Calculated properties

crystal; case; theory; remark; result
rearranged form of bare β-Si3N4(0001); recoil ejection of N from the surface, kick 50° from the outward normal at a random open azimuth to the N atom, which has 2 N-Si bonds to the surface and is outermost, 1.50 nm² cell at 0 K; RPBE on r2SCAN geometries; not checked against measurements; ΔE for removal of neutral N to infinity (all atoms frozen) 7.21 eV
oxygen vacancy near the HfO₂/Si(001) interface; HfO₂/Si(001) interface 1 (upper Si face), 0.3 Å into the a-HfO₂, site coordinated by 1 Hf and 2 Si; r2SCAN meta-GGA; "one site in one model; one charge is only metastable; a lower structure may be missing; the same calculation in HSE06 missed its lab check"; defect level (+2/+1) above E_V of silicon -0.17 eV